With HSE06, we obtain for a Si vacancy with added 3 H near the interface of nitrided SiO2 on 4H-SiC(11-20) (2.2 Å into the 4H-SiC from interface 1) (remark: one site in one model; the defect moves or rebonds away from this site; includes a wider rearrangement of the stack; its depth differs with its charge; not checked against measurements) a binding energy (positive if bound) relative to 3 free H atoms (charge +2 before and after) of 8.22 eV.

Calculations on a Ga vacancy with added 3 H near the interface of Si3N4 on the polar faces of Al0.25Ga0.75N (3.2 Å into the Al0.25Ga0.75N from interface 1, the metal face, (0001), of Al0.25Ga0.75N against Si3N4) with r2SCAN (remark: one site in one model; not checked against measurements) yield a binding energy (positive if bound) relative to 3 free H atoms (charge 0 before and after) of 13.77 eV, a binding energy (positive if bound) relative to 3 free H atoms (Fermi level at mid-gap of Al0.25Ga0.75N) of 13.43 eV and a binding energy (positive if bound) relative to 3 free H atoms (Fermi level at the CBM of Al0.25Ga0.75N) of 9.53 eV.